Computed values

monoclinic HfO2 [P21/c], Al on Hf's site next to Sc on Hf's site, charge -1, spin 1/2, about C1 symmetry, nucleus: Hf with 7 O at 2.03 to 2.29 Å, 2.12 Å from the atom with the most spin / hybrid DFT (HSE06) (remark: this charge is never the stable one; the isotropic part lacks core polarization) / smallest-magnitude principal value of the ¹⁷⁷Hf hyperfine tensor -22.0 MHz / ¹⁷⁷Hf HFC principal value A<sub>ii</sub> (second largest in magnitude) -23.7 MHz / ¹⁷⁷Hf HFC principal value A<sub>ii</sub> (greatest in magnitude) -24.7 MHz